Relaxed structures from a DFT study of Hf on In's site near the interface of amorphous HfO2 on amorphous In2O3

They can include metastable forms and reference structures, such as a clean host or a free molecule. Learned potentials proposed many of the starting structures, and made any amorphous part.

A periodic cell (Hf41In51O158, charge +1), relaxed in HSE06:
250
Lattice="11 0 0 0 11 0 0 0 26.2338" pbc="T T T"
O 10.882 9.496 0.037
Hf 7.726 8.125 0.228
Hf 5.568 5.505 0.32
O 9.523 7.173 0.308
O 5.791 9.47 0.299
O 10.975 4.546 0.411
O 3.866 6.448 0.52
In 9.822 0.231 0.631
O 1.044 0.843 0.585
In 1.788 5.667 0.555
O 7.722 0.863 0.744
O 2.697 3.664 1.003
O 2.74 9.689 1.126
In 5.715 0.353 1.398
In 0.743 2.893 1.418
In 4.242 8.298 1.355
O 3.77 1.28 1.611
O 6.503 7.142 1.601
O 8.667 9.353 1.679
O 9.898 1.959 1.915
In 10.741 8.322 1.898
In 7.929 2.843 2.007
O 5.548 4.639 2.11
O 1.512 7.211 2.075
In 2.102 0.162 2.454
O 6.092 2.043 2.618
In 4.188 3.092 2.682
O 0.97 4.733 2.9
O 8.199 4.68 3.148
O 0.221 10.156 3.122
O 1.329 1.941 3.31
O 5.666 10.221 3.27
In 6.393 6.037 3.43
O 4.282 7.524 3.357
In 7.533 9.267 3.356
In 10.142 5.343 3.609
O 10.06 7.43 3.741
In 2.368 6.438 3.773
In 10.269 1.443 3.96
O 8.234 1.974 4.048
O 3.457 4.536 4.164
O 7.212 7.619 4.449
O 2.71 10.543 4.511
In 6.34 0.984 4.555
O 4.343 2.063 4.633
In 1.541 3.613 4.64
O 10.378 3.435 4.797
In 4.278 9.057 4.825
In 0.84 9.567 5.05
O 7.954 10.477 4.96
In 8.15 3.724 5.234
O 2.279 8.012 5.27
O 6.331 5.115 5.379
O 1.255 5.568 5.576
In 8.969 7.52 5.624
O 9.203 5.49 5.714
O 10.732 0.52 5.77
In 4.761 3.78 5.8
In 3.255 0.887 6.091
O 5.163 10.787 6.143
O 6.687 2.499 6.16
O 1.756 2.46 6.357
O 10.399 8.89 6.453
O 4.694 8.001 6.611
In 9.017 10.512 6.69
In 10.743 4.921 7.014
In 2.597 6.698 6.973
O 4.18 5.257 7.24
In 6.024 6.389 7.168
O 7.641 7.901 7.189
O 4.191 2.396 7.43
Hf 0.378 1.566 7.543
O 9.907 3.008 7.608
O 1.904 10.96 7.569
In 6.024 1.412 7.786
In 5.79 9.368 7.873
O 1.569 4.957 8.141
O 7.457 10.818 8.072
O 10.11 6.42 8.339
O 10.224 0.078 8.391
O 1.695 7.644 8.547
In 3.014 3.63 8.603
O 7.309 5.153 8.598
In 0.375 9.195 8.616
O 4.745 10.98 8.915
In 8.301 7.148 9.087
O 5.964 7.658 9.082
O 1.5 2.116 9.297
In 8.737 3.484 9.379
O 6.649 2.4 9.523
In 2.717 0.295 9.56
In 0.729 6.011 9.739
O 9.572 8.863 9.701
In 8.66 10.79 10.031
O 10.456 4.352 10.077
O 4.088 4.162 10.218
In 6.068 4.487 10.169
O 1.438 9.919 10.371
O 9.325 1.778 10.623
In 5.654 0.823 10.753
O 6.676 9.993 10.776
In 0.391 2.876 11.138
In 5.675 7.982 11.139
O 3.686 1.094 11.235
O 7.94 7.285 11.168
O 7.826 4.233 11.312
O 3.576 7.42 11.254
O 0.458 7.157 11.435
O 1.691 4.77 11.521
O 5.749 5.894 11.711
In 9.69 8.252 11.833
In 1.991 8.582 11.866
In 3.673 5.422 11.983
O 8.987 10.251 12.099
O 6.721 1.198 12.441
In 8.297 2.569 12.439
In 7.676 5.856 12.731
O 1.131 1.733 12.755
O 10.229 3.674 12.877
In 3.18 2.141 12.951
In 0.243 5.504 12.969
O 4.436 3.708 13.124
O 5.808 8.672 13.148
In 7.097 10.272 13.171
O 0.192 9.014 13.306
O 9.504 6.76 13.404
O 3.112 9.08 13.534
In 10.185 10.768 13.717
O 9.279 1.584 14.021
O 7.195 3.432 14.177
O 3.992 6.099 14.168
O 1.513 4.084 14.286
O 3.701 0.981 14.573
Hf 0.173 2.659 14.555
O 6.74 5.971 14.572
O 0.812 6.499 14.747
Hf 4.511 8.109 14.717
O 8.79 9.34 14.664
Hf 5.411 4.303 14.812
In 2.249 10.444 14.787
O 6.904 0.331 15.13
O 0.527 0.559 15.126
Hf 10.47 7.971 15.167
Hf 2.446 5.521 15.531
Hf 7.955 2.198 15.629
O 9.692 3.589 15.669
O 1.189 8.89 15.733
O 6.212 8.411 15.782
O 3.598 3.863 15.927
O 3.86 9.764 16.066
Hf 4.932 0.621 16.2
O 5.909 2.592 16.271
O 9.216 6.498 16.265
O 3.347 7.225 16.325
Hf 7.146 6.813 16.446
Hf 8.064 10.041 16.503
O 9.162 0.78 16.571
O 0.935 2.454 16.58
O 5.708 5.339 16.703
O 10.002 9.266 16.901
Hf 9.397 4.709 17.285
Hf 0.114 0.812 17.409
O 1.768 5.073 17.384
Hf 2.273 8.558 17.379
O 8.04 3.211 17.487
O 6.255 10.707 17.476
O 3.655 1.162 17.622
Hf 2.584 3.14 17.645
O 7.783 8.35 17.77
O 1.489 10.428 17.912
Hf 6.246 3.974 18.01
O 0.677 7.49 18.123
O 7.646 5.598 18.25
O 4.409 3.428 18.568
O 10.624 4.449 18.779
Hf 9.932 8.604 18.836
O 8.488 10.354 18.818
O 1.504 1.696 18.948
O 10.088 1.557 19.041
Hf 6.571 9.666 19.132
O 3.179 9.059 19.194
Hf 2.924 0.163 19.381
Hf 1.217 5.83 19.359
O 5.83 7.842 19.405
O 2.14 3.901 19.644
O 3.144 6.286 19.587
O 9.04 7.188 19.914
O 4.972 10.725 19.916
Hf 0.245 2.933 20.137
O 6.136 4.455 20.091
Hf 7.139 6.389 20.221
O 10.496 9.897 20.267
Hf 8.956 0.577 20.433
Hf 4.094 3.661 20.532
Hf 4.019 7.685 20.519
O 7.218 1.784 20.62
O 0.481 7.426 20.633
O 3.67 1.693 20.798
O 7.195 10.228 21.064
O 0.284 4.902 21.182
O 1.931 10.741 21.22
O 9.605 2.451 21.35
O 8.425 5.123 21.302
Hf 5.634 0.765 21.538
O 5.468 6.644 21.513
Hf 0.844 9.087 21.741
Hf 7.44 3.482 21.846
Hf 9.903 6.519 21.842
O 1.104 2.459 21.996
O 3.202 4.704 21.993
O 7.799 7.569 22.021
O 2.774 8.068 22.055
O 5.376 2.84 22.153
O 9.329 0.098 22.385
O 10.012 8.499 22.652
O 4.269 10.926 22.744
Hf 2.488 1.061 22.816
Hf 8.049 9.537 22.893
Hf 1.327 4.435 23.009
O 6.45 4.777 23.206
O 0.682 6.455 23.179
Hf 10.244 1.758 23.284
Hf 6.45 6.803 23.376
O 6.792 0.305 23.536
O 8.222 2.767 23.524
Hf 4.434 4.384 23.629
O 6.155 8.832 23.649
O 0.834 0.577 23.827
O 3.007 2.808 23.827
O 1.141 9.018 23.841
O 9.273 6.243 23.927
O 10.776 3.621 24.001
O 4.543 6.424 23.984
Hf 2.604 7.297 24.015
O 2.492 5.21 24.509
Hf 5.022 10.298 24.549
Hf 10.468 7.851 24.698
O 8.584 8.989 24.808
O 3.149 0.435 24.88
O 3.502 8.914 24.936
O 9.369 1.1 25.025
Hf 7.442 1.736 25.094
In 9.421 4.676 25.294
O 6.891 6.561 25.402
O 4.98 3.879 25.526
Hf 1.766 10.115 25.543
O 5.49 1.118 25.596
O 1.256 7.325 25.61
In 3.554 2.242 25.884
O 7.866 3.573 26.194

A periodic cell (Hf41In51O158, charge +1), relaxed in HSE06:
250
Lattice="11 0 0 0 11 0 0 0 26.2338" pbc="T T T"
O 10.889 9.479 0.006
Hf 7.731 8.116 0.229
O 9.54 7.167 0.33
O 5.84 9.49 0.251
O 10.982 4.486 0.426
Hf 5.535 5.506 0.366
In 1.813 5.561 0.434
In 9.785 0.164 0.626
O 1.108 0.804 0.592
O 3.826 6.44 0.605
O 7.728 0.833 0.695
O 2.657 3.62 1.073
O 2.737 9.575 1.144
In 4.379 8.319 1.346
In 5.8 0.349 1.407
In 0.705 2.787 1.437
O 3.851 1.251 1.627
O 6.423 7.212 1.629
O 8.649 9.377 1.643
In 10.765 8.328 1.849
O 9.868 1.799 1.95
In 8.013 2.933 2.033
O 5.561 4.63 2.151
O 1.056 6.609 2.284
In 2.17 0.099 2.468
O 8.271 4.944 2.619
O 6.226 2.025 2.662
In 4.243 3.056 2.696
O 0.409 9.954 3.036
O 0.196 3.946 3.194
In 10.121 5.615 3.209
O 4.157 7.652 3.342
O 5.73 10.209 3.264
O 1.433 1.823 3.392
In 6.613 5.948 3.424
In 7.612 9.22 3.392
O 9.796 7.621 3.663
In 2.457 6.525 3.829
In 10.35 1.736 4.018
O 3.432 4.534 4.072
O 8.396 2.408 4.168
O 7.112 7.618 4.513
In 6.402 1.033 4.568
O 2.754 10.58 4.562
O 4.418 2.084 4.652
In 1.633 3.586 4.691
In 4.31 9.117 4.836
O 8.009 10.641 4.855
In 0.827 9.636 5.05
O 2.237 8.084 5.299
O 6.448 5.041 5.443
O 9.331 5.422 5.401
O 1.351 5.604 5.46
O 10.751 0.489 5.677
O 10.765 3.09 5.725
In 8.964 7.442 5.658
In 8.267 3.655 5.813
In 4.813 3.773 5.818
In 3.31 0.882 6.16
O 5.151 10.739 6.175
O 6.707 2.362 6.251
O 10.332 8.918 6.414
O 2.011 2.501 6.482
O 4.61 8.007 6.642
In 8.965 10.523 6.657
In 10.802 4.968 6.851
In 2.612 6.801 6.974
O 4.139 5.287 7.151
In 5.974 6.421 7.172
O 7.602 7.878 7.151
Hf 0.251 1.749 7.326
O 4.301 2.455 7.495
O 1.78 0.041 7.595
O 9.465 3.087 7.672
In 5.659 9.424 7.93
In 6.038 1.432 7.953
O 1.518 5.043 8.084
O 9.983 6.389 8.144
O 7.404 10.785 8.075
O 10.134 0.241 8.3
In 2.952 3.662 8.512
O 1.586 7.74 8.487
O 7.218 5.192 8.613
In 0.395 9.417 8.554
O 4.633 0.035 8.991
In 8.254 7.21 9.046
O 5.93 7.716 9.075
O 1.364 2.249 9.233
In 8.686 3.594 9.505
In 2.601 0.477 9.6
In 0.588 6.145 9.589
O 9.583 8.92 9.617
O 6.572 2.397 9.704
In 8.604 10.853 9.989
O 3.999 4.327 10.114
In 5.991 4.494 10.191
O 10.405 4.516 10.174
O 1.386 10.023 10.397
O 9.32 1.837 10.68
O 6.625 10.046 10.759
In 5.523 0.835 10.922
In 0.348 2.929 11.112
O 7.947 7.338 11.116
In 5.651 8.049 11.136
O 3.559 7.47 11.223
O 3.552 1.275 11.306
O 7.767 4.266 11.367
O 0.472 7.17 11.368
O 1.698 4.679 11.619
O 5.726 5.96 11.688
In 9.709 8.295 11.758
In 1.99 8.629 11.834
In 3.645 5.462 11.955
O 9.021 10.284 12.029
O 6.738 1.151 12.514
In 8.255 2.584 12.485
O 0.936 1.597 12.71
In 7.645 5.942 12.702
O 10.221 3.689 12.918
In 0.195 5.524 12.875
In 3.003 2.321 13.088
O 4.477 3.734 13.086
O 5.834 8.691 13.156
O 0.206 9.066 13.236
In 7.209 10.247 13.244
In 10.486 0.005 13.303
O 9.498 6.821 13.341
O 3.115 9.112 13.515
O 9.266 1.549 14.03
O 3.957 6.111 14.135
O 7.192 3.428 14.209
O 1.644 3.864 14.249
O 6.729 5.986 14.545
O 3.655 1.032 14.591
Hf 0.115 2.655 14.607
O 0.769 6.405 14.69
Hf 4.502 8.111 14.695
O 8.746 9.293 14.653
Hf 5.417 4.309 14.794
In 2.25 10.448 14.81
O 0.513 0.552 15.115
Hf 10.438 8.018 15.093
O 6.905 0.339 15.161
Hf 2.43 5.503 15.499
Hf 7.948 2.186 15.652
O 9.679 3.607 15.686
O 1.192 8.83 15.687
O 6.17 8.394 15.799
O 3.621 3.878 15.931
O 3.857 9.758 16.054
Hf 4.932 0.622 16.189
O 9.226 6.509 16.245
O 5.91 2.584 16.292
O 3.327 7.195 16.303
Hf 7.153 6.821 16.424
Hf 8.089 10.048 16.477
O 9.157 0.796 16.603
O 0.906 2.451 16.61
O 5.728 5.343 16.686
O 10.026 9.287 16.877
Hf 9.394 4.732 17.304
Hf 0.109 0.782 17.399
O 1.76 5.063 17.364
Hf 2.259 8.53 17.363
O 8.043 3.222 17.503
O 6.252 10.692 17.471
O 3.669 1.162 17.624
Hf 2.588 3.132 17.641
O 7.806 8.351 17.753
O 1.518 10.414 17.867
Hf 6.243 3.98 18.001
O 0.674 7.484 18.148
O 7.649 5.61 18.248
O 4.407 3.438 18.569
O 10.624 4.447 18.796
Hf 9.909 8.595 18.805
O 8.497 10.342 18.819
O 10.103 1.53 19.047
O 1.517 1.671 18.952
Hf 6.58 9.65 19.112
O 3.176 9.026 19.181
Hf 2.933 0.141 19.365
Hf 1.223 5.817 19.368
O 5.845 7.821 19.407
O 2.141 3.887 19.64
O 3.158 6.253 19.609
O 9.057 7.173 19.918
O 4.974 10.693 19.913
Hf 0.255 2.909 20.131
O 6.144 4.444 20.094
Hf 7.15 6.375 20.231
O 10.513 9.858 20.25
Hf 8.965 0.557 20.433
Hf 4.1 3.654 20.534
Hf 4.033 7.67 20.517
O 7.23 1.765 20.624
O 0.516 7.382 20.676
O 3.691 1.681 20.784
O 7.203 10.203 21.057
O 0.295 4.879 21.202
O 1.947 10.719 21.213
O 9.625 2.423 21.348
O 8.435 5.102 21.309
Hf 5.641 0.744 21.525
O 5.48 6.632 21.531
Hf 0.854 9.069 21.737
Hf 7.448 3.461 21.849
Hf 9.914 6.498 21.851
O 1.127 2.443 21.993
O 3.215 4.681 22.022
O 7.815 7.538 22.034
O 2.795 8.046 22.066
O 5.384 2.824 22.16
O 9.345 0.065 22.378
O 10.028 8.476 22.659
O 4.278 10.913 22.737
Hf 2.501 1.04 22.813
Hf 8.052 9.512 22.886
Hf 1.334 4.407 23.01
O 6.462 4.746 23.234
O 0.682 6.426 23.23
Hf 10.259 1.724 23.281
Hf 6.462 6.777 23.396
O 6.801 0.273 23.524
O 8.247 2.735 23.507
Hf 4.452 4.347 23.65
O 6.165 8.803 23.647
O 0.853 0.541 23.81
O 1.161 8.98 23.85
O 3.014 2.782 23.853
O 9.271 6.218 23.945
O 10.796 3.587 24.009
O 4.551 6.391 24.012
Hf 2.623 7.29 24.02
O 2.49 5.189 24.538
Hf 5.047 10.298 24.54
Hf 10.484 7.823 24.7
O 8.59 8.949 24.805
O 3.167 0.401 24.889
O 3.532 8.89 24.932
O 9.395 1.069 25.017
Hf 7.458 1.715 25.089
In 9.43 4.633 25.293
O 6.877 6.536 25.442
O 5.496 1.127 25.579
O 4.937 3.888 25.579
Hf 1.796 10.075 25.557
O 1.285 7.334 25.675
In 3.545 2.204 25.913
O 7.892 3.514 26.163

A periodic cell (Hf41In51O158, net moment 1 μB), relaxed in HSE06:
250
Lattice="11 0 0 0 11 0 0 0 26.2338" pbc="T T T"
O 10.881 9.491 0.024
Hf 7.722 8.127 0.228
Hf 5.54 5.524 0.308
O 9.518 7.167 0.297
O 5.796 9.475 0.271
O 10.974 4.546 0.401
O 3.844 6.474 0.507
In 9.825 0.23 0.631
O 1.046 0.838 0.574
In 1.775 5.677 0.593
O 7.724 0.856 0.731
O 2.692 3.67 0.989
O 2.749 9.691 1.117
In 5.717 0.358 1.39
In 0.742 2.893 1.414
In 4.26 8.308 1.379
O 3.768 1.284 1.597
O 6.471 7.16 1.584
O 8.667 9.35 1.668
O 9.895 1.964 1.901
In 10.736 8.332 1.905
In 7.929 2.858 2.003
O 5.533 4.654 2.09
O 1.512 7.231 2.086
In 2.106 0.162 2.454
O 6.09 2.056 2.597
In 4.188 3.094 2.679
O 0.969 4.744 2.885
O 8.188 4.697 3.13
O 0.208 10.173 3.11
O 5.663 10.22 3.24
O 1.326 1.946 3.298
In 6.359 6.052 3.428
O 4.29 7.508 3.368
In 7.537 9.282 3.359
In 10.134 5.349 3.601
O 10.057 7.438 3.736
In 2.361 6.443 3.789
In 10.261 1.445 3.955
O 8.229 1.99 4.032
O 3.456 4.529 4.159
O 7.207 7.627 4.438
In 6.337 0.989 4.548
O 2.704 10.545 4.497
O 4.349 2.052 4.626
In 1.537 3.614 4.634
O 10.376 3.442 4.78
In 4.271 9.05 4.838
In 0.829 9.576 5.047
O 7.949 10.5 4.956
In 8.139 3.736 5.225
O 2.272 8.022 5.273
O 6.323 5.115 5.371
O 1.263 5.569 5.575
In 8.961 7.528 5.622
O 9.202 5.498 5.706
O 10.726 0.529 5.771
In 4.759 3.77 5.801
In 3.255 0.877 6.09
O 5.155 10.755 6.135
O 6.688 2.497 6.159
O 1.759 2.457 6.35
O 10.394 8.897 6.46
O 4.669 7.97 6.626
In 9.011 10.519 6.694
In 10.747 4.934 7.005
In 2.615 6.709 6.982
In 6.024 6.375 7.173
O 7.625 7.906 7.185
O 4.18 5.234 7.257
O 4.192 2.379 7.433
Hf 0.382 1.573 7.543
O 9.925 3.021 7.618
O 1.899 10.956 7.575
In 6.035 1.415 7.796
In 5.783 9.36 7.865
O 1.567 4.958 8.147
O 7.458 10.816 8.094
O 10.101 6.419 8.341
O 10.225 0.092 8.399
In 3.025 3.637 8.598
O 7.318 5.152 8.607
O 1.695 7.645 8.559
In 0.384 9.21 8.606
O 4.75 10.976 8.926
In 8.296 7.162 9.086
O 5.972 7.66 9.095
O 1.501 2.12 9.304
In 8.747 3.502 9.379
O 6.652 2.404 9.538
In 2.721 0.299 9.561
In 0.723 6.02 9.734
O 9.579 8.868 9.705
In 8.668 10.801 10.027
O 10.453 4.372 10.113
O 4.091 4.151 10.232
In 6.072 4.488 10.173
O 1.437 9.928 10.379
O 9.336 1.793 10.634
In 5.655 0.832 10.756
O 6.67 9.995 10.824
In 0.393 2.87 11.136
In 5.674 7.985 11.146
O 7.944 7.294 11.177
O 3.685 1.081 11.253
O 7.827 4.242 11.329
O 3.58 7.418 11.263
O 0.466 7.155 11.444
O 1.698 4.76 11.541
O 5.75 5.895 11.721
In 9.699 8.258 11.827
In 1.998 8.585 11.858
In 3.676 5.418 11.981
O 8.996 10.259 12.098
In 8.3 2.573 12.44
O 6.718 1.212 12.452
In 7.68 5.865 12.733
O 1.126 1.729 12.768
O 10.232 3.674 12.894
In 3.177 2.141 12.952
In 0.245 5.503 12.964
O 4.436 3.705 13.138
In 7.092 10.274 13.148
O 5.811 8.661 13.169
O 0.195 9.018 13.315
O 9.511 6.768 13.411
O 3.111 9.072 13.539
In 10.183 10.77 13.718
O 9.276 1.584 14.028
O 7.195 3.434 14.19
O 3.999 6.095 14.18
O 1.517 4.077 14.301
O 3.695 0.98 14.58
Hf 0.175 2.658 14.556
O 6.748 5.973 14.58
O 0.815 6.494 14.75
Hf 4.514 8.106 14.72
O 8.789 9.337 14.666
Hf 5.413 4.305 14.814
In 2.245 10.439 14.785
O 6.901 0.328 15.132
O 0.524 0.553 15.137
Hf 10.472 7.968 15.16
Hf 2.447 5.518 15.534
Hf 7.953 2.195 15.631
O 9.693 3.585 15.678
O 1.192 8.884 15.737
O 6.208 8.407 15.801
O 3.602 3.861 15.936
O 3.858 9.762 16.07
Hf 4.932 0.617 16.198
O 5.908 2.587 16.279
O 9.22 6.496 16.27
O 3.349 7.22 16.335
Hf 7.148 6.809 16.449
Hf 8.063 10.038 16.499
O 9.159 0.777 16.575
O 0.936 2.449 16.587
O 5.708 5.338 16.709
O 10.006 9.272 16.9
Hf 9.397 4.707 17.288
Hf 0.114 0.802 17.405
O 1.767 5.069 17.386
Hf 2.274 8.553 17.381
O 8.04 3.208 17.492
O 6.254 10.703 17.477
O 3.657 1.158 17.624
Hf 2.586 3.136 17.645
O 7.793 8.348 17.773
O 1.491 10.423 17.916
Hf 6.246 3.97 18.01
O 0.676 7.488 18.127
O 7.647 5.594 18.252
O 4.412 3.42 18.57
O 10.626 4.445 18.78
Hf 9.929 8.602 18.83
O 8.488 10.354 18.816
O 10.09 1.553 19.038
O 1.507 1.69 18.951
Hf 6.572 9.662 19.13
O 3.183 9.055 19.197
Hf 2.926 0.158 19.381
Hf 1.218 5.827 19.36
O 5.832 7.837 19.403
O 2.143 3.897 19.641
O 3.144 6.287 19.584
O 9.046 7.181 19.91
O 4.975 10.72 19.917
Hf 0.248 2.928 20.135
O 6.137 4.451 20.091
Hf 7.142 6.386 20.222
O 10.496 9.89 20.264
Hf 8.959 0.573 20.429
Hf 4.097 3.65 20.532
Hf 4.021 7.68 20.522
O 7.22 1.779 20.613
O 0.488 7.419 20.637
O 3.669 1.687 20.799
O 7.199 10.223 21.059
O 0.288 4.898 21.178
O 1.931 10.733 21.218
O 9.607 2.447 21.344
O 8.43 5.117 21.296
Hf 5.641 0.756 21.543
O 5.471 6.642 21.514
Hf 0.847 9.08 21.744
Hf 7.444 3.476 21.84
Hf 9.906 6.514 21.841
O 1.106 2.455 21.991
O 3.207 4.702 21.983
O 7.802 7.565 22.013
O 5.38 2.831 22.15
O 2.776 8.058 22.058
O 9.33 0.094 22.379
O 10.013 8.496 22.649
O 4.268 10.918 22.737
Hf 2.491 1.056 22.814
Hf 8.049 9.534 22.889
Hf 1.33 4.431 23.007
O 6.453 4.773 23.194
O 0.678 6.447 23.179
Hf 10.244 1.754 23.281
Hf 6.462 6.797 23.379
O 6.791 0.3 23.521
O 8.223 2.755 23.512
Hf 4.436 4.383 23.624
O 6.153 8.827 23.632
O 0.834 0.572 23.818
O 3.009 2.806 23.818
O 1.141 9.01 23.842
O 9.263 6.242 23.915
O 10.774 3.62 23.992
O 4.556 6.42 23.994
Hf 2.606 7.29 24.025
O 2.502 5.206 24.492
Hf 5.023 10.291 24.547
Hf 10.467 7.849 24.7
O 8.576 8.983 24.8
O 3.15 0.435 24.871
O 3.5 8.916 24.923
O 9.371 1.091 25.016
Hf 7.445 1.735 25.094
In 9.421 4.683 25.293
O 6.898 6.552 25.4
O 4.98 3.883 25.518
Hf 1.768 10.116 25.545
O 5.491 1.121 25.58
O 1.25 7.31 25.608
In 3.554 2.244 25.88
O 7.875 3.561 26.176

A periodic cell (Hf40In52O158), relaxed in r2SCAN:
250
Lattice="11 0 0 0 11 0 0 0 26.2338" pbc="T T T"
O 10.886 9.492 0.013
Hf 7.721 8.141 0.212
Hf 5.578 5.489 0.328
O 9.527 7.148 0.262
O 5.842 9.47 0.255
O 10.994 4.577 0.413
O 3.891 6.459 0.528
In 9.841 0.236 0.626
O 1.071 0.834 0.568
In 1.809 5.702 0.578
O 7.737 0.871 0.741
O 2.725 3.683 0.993
O 2.797 9.677 1.113
In 5.735 0.346 1.389
In 0.769 2.913 1.418
In 4.325 8.296 1.419
O 3.786 1.274 1.593
O 6.506 7.188 1.643
O 8.671 9.339 1.666
O 9.911 1.985 1.886
In 10.726 8.327 1.901
In 7.936 2.866 2.042
O 5.579 4.611 2.105
O 1.512 7.249 2.083
In 2.129 0.149 2.451
O 6.105 2.021 2.635
In 4.191 3.07 2.7
O 1.022 4.754 2.897
O 8.258 4.724 3.026
O 0.205 10.183 3.075
O 5.635 10.161 3.216
O 1.379 1.951 3.289
In 7.496 9.17 3.334
O 4.26 7.495 3.393
In 6.502 5.933 3.453
In 10.158 5.331 3.614
O 10.02 7.45 3.735
In 2.364 6.435 3.791
In 10.293 1.412 3.909
O 8.254 1.983 4.082
O 3.503 4.507 4.18
O 7.155 7.571 4.508
O 2.692 10.548 4.492
In 6.347 0.938 4.56
O 4.353 1.991 4.644
O 10.429 3.409 4.747
In 1.574 3.601 4.667
In 4.245 9.034 4.853
O 7.908 10.42 4.938
In 0.808 9.586 5.048
O 2.249 8.035 5.286
O 6.423 4.995 5.411
In 8.31 3.568 5.507
O 1.271 5.58 5.569
In 8.959 7.511 5.647
O 10.718 0.459 5.692
O 9.24 5.482 5.677
In 4.803 3.703 5.816
In 3.211 0.857 6.125
O 5.113 10.672 6.149
O 6.697 2.374 6.21
O 1.838 2.54 6.437
O 10.375 8.874 6.471
O 4.63 7.894 6.637
In 9.002 10.536 6.666
In 10.762 4.934 7.031
In 2.631 6.709 6.995
In 6.031 6.316 7.146
O 4.189 5.178 7.241
O 7.593 7.874 7.193
O 9.637 3.089 7.412
In 0.336 1.57 7.532
O 4.219 2.317 7.461
O 1.891 10.865 7.576
In 6.014 1.342 7.859
In 5.744 9.303 7.87
O 1.581 4.998 8.134
O 7.419 10.745 8.081
O 10.095 6.448 8.328
O 10.139 0.081 8.396
In 2.972 3.58 8.547
O 7.291 5.126 8.588
O 1.705 7.666 8.578
In 0.374 9.233 8.575
O 4.72 10.919 8.982
In 8.275 7.146 9.095
O 5.949 7.614 9.111
In 8.706 3.473 9.33
O 1.518 2.126 9.36
In 2.672 0.298 9.569
O 6.63 2.364 9.587
In 0.725 6.029 9.732
O 9.563 8.843 9.696
O 10.479 4.309 9.956
In 8.645 10.79 10
O 4.047 4.149 10.196
In 6.037 4.465 10.169
O 1.364 9.942 10.411
O 9.321 1.791 10.621
In 5.598 0.796 10.827
O 6.673 9.979 10.846
In 0.36 2.84 11.102
O 7.922 7.284 11.191
In 5.672 7.974 11.162
O 3.621 1.061 11.308
O 7.838 4.253 11.285
O 3.564 7.412 11.253
O 1.667 4.73 11.529
O 0.456 7.138 11.454
O 5.732 5.87 11.737
In 9.69 8.259 11.815
In 1.991 8.593 11.864
In 3.65 5.401 11.964
O 9.022 10.276 12.064
In 8.283 2.579 12.416
O 6.712 1.202 12.489
In 7.671 5.841 12.749
O 1.015 1.637 12.782
O 10.22 3.679 12.861
In 3.08 2.182 12.982
In 0.232 5.503 12.966
O 4.428 3.693 13.129
O 5.829 8.649 13.184
In 7.145 10.258 13.182
O 0.218 9.021 13.303
O 9.498 6.786 13.422
O 3.13 9.065 13.55
In 10.296 10.856 13.582
O 9.26 1.596 14.024
O 7.199 3.499 14.161
O 3.987 6.092 14.173
O 1.545 4.03 14.262
O 3.666 1.009 14.591
Hf 0.145 2.666 14.579
O 6.713 6.029 14.588
O 8.804 9.393 14.641
Hf 4.532 8.105 14.725
Hf 5.391 4.33 14.805
O 0.793 6.478 14.759
In 2.247 10.442 14.796
O 6.891 0.36 15.137
Hf 10.463 8.008 15.148
O 0.511 0.558 15.166
Hf 2.437 5.527 15.534
Hf 7.937 2.226 15.613
O 9.684 3.642 15.649
O 1.203 8.866 15.729
O 6.222 8.457 15.817
O 3.588 3.869 15.933
O 3.869 9.768 16.076
Hf 4.927 0.635 16.192
O 5.899 2.62 16.255
O 9.221 6.541 16.268
O 3.357 7.211 16.343
Hf 7.146 6.841 16.456
Hf 8.068 10.079 16.486
O 9.14 0.831 16.581
O 0.904 2.472 16.599
O 5.694 5.369 16.715
O 10.027 9.342 16.887
Hf 9.4 4.743 17.284
Hf 0.099 0.798 17.404
O 1.75 5.082 17.384
Hf 2.28 8.55 17.387
O 8.04 3.239 17.476
O 6.251 10.735 17.481
O 3.658 1.181 17.624
Hf 2.574 3.145 17.65
O 7.825 8.377 17.771
O 1.507 10.433 17.894
Hf 6.243 3.996 18.006
O 0.669 7.504 18.129
O 7.652 5.622 18.249
O 4.404 3.448 18.561
O 10.614 4.466 18.788
Hf 9.921 8.628 18.81
O 8.489 10.39 18.809
O 10.08 1.577 19.038
O 1.498 1.695 18.955
Hf 6.576 9.683 19.124
O 3.177 9.06 19.203
Hf 2.927 0.17 19.375
Hf 1.215 5.843 19.37
O 5.838 7.847 19.375
O 2.135 3.909 19.644
O 3.154 6.284 19.58
O 9.069 7.192 19.899
O 4.97 10.732 19.911
Hf 0.242 2.943 20.136
O 6.139 4.472 20.087
Hf 7.152 6.406 20.212
O 10.503 9.904 20.249
Hf 8.951 0.6 20.426
Hf 4.096 3.675 20.53
Hf 4.034 7.684 20.516
O 7.212 1.797 20.592
O 0.518 7.425 20.653
O 3.67 1.71 20.788
O 7.196 10.239 21.055
O 0.29 4.916 21.189
O 1.933 10.756 21.211
O 9.589 2.489 21.344
O 8.435 5.135 21.29
Hf 5.632 0.777 21.538
O 5.489 6.656 21.511
Hf 0.856 9.102 21.731
Hf 7.457 3.487 21.83
Hf 9.909 6.531 21.837
O 1.097 2.472 21.996
O 3.203 4.724 21.989
O 7.811 7.594 21.99
O 2.794 8.067 22.052
O 5.381 2.85 22.151
O 9.335 0.12 22.373
O 10.022 8.524 22.64
O 4.265 10.923 22.729
Hf 2.48 1.063 22.822
Hf 8.057 9.556 22.882
Hf 1.325 4.446 23.026
O 6.471 4.779 23.2
O 0.655 6.457 23.216
Hf 10.241 1.784 23.285
Hf 6.503 6.798 23.378
O 6.794 0.316 23.513
O 8.217 2.768 23.511
Hf 4.45 4.397 23.62
O 6.171 8.829 23.636
O 0.823 0.594 23.822
O 3.005 2.819 23.818
O 1.166 9.035 23.822
O 9.213 6.279 23.892
O 10.76 3.654 24.009
O 4.577 6.433 23.975
Hf 2.637 7.308 24.012
O 2.508 5.226 24.513
Hf 5.041 10.301 24.535
Hf 10.483 7.868 24.684
O 8.592 9.011 24.799
O 3.15 0.427 24.867
O 3.537 8.911 24.914
O 9.371 1.114 25.018
Hf 7.446 1.766 25.102
In 9.409 4.752 25.332
O 6.902 6.553 25.42
O 4.991 3.882 25.513
O 5.497 1.127 25.581
O 1.289 7.371 25.61
Hf 1.794 10.087 25.559
In 3.553 2.24 25.878
O 7.851 3.592 26.184
